Computed values

formula  symmetry  system  functional  result
D022 MoNi3  -  -  DFT-HSE06  formation energy 0.1 eV per atom
orthorhombic WSi3C4  #38  -1.5% (001) biaxial strain  DFT-PBEsol  volume 11 Å³ per atom
CaBePH  P3m1  -  TASK  mean electron effective mass 0.50 electron masses
tetragonal Ba-Zn-Ga compound Ba2ZnGa  #123  -  DFT-HSE06  elastic Debye temperature 187.9 K
tetragonal KAu2SbSe4  #121  same cell size and shape as KAg2SbSe4  DFT-HSE06  density of states within about 0.2 eV of the Fermi level 0.053 states/eV per atom
orthorhombic Co-Pt-Cu compound CoPt2Cu3  #63  -  DFT (LDA)  calculated band gap 0.0 eV
InAlSb2  Pmn21  -  DFT-PBEsol  lowest optical phonon at the zone centre (negative if imaginary) 27.62 cm⁻¹; mean lattice thermal conductivity at 300 K 9.278 W/(m K); mean lattice thermal conductivity at 300 K with a single isotope of each element 9.335 W/(m K)
rhombohedral Cr-Mo-Ru compound CrMo3Ru2  #166  +2.4% biaxial strain parallel to (11-20), zero out-of-plane strain  MACE-MPA-0 (machine-learned potential)  energy relative to the unstrained cell 25.53 meV/atom; mean in-plane stress, positive in tension 10.62 GPa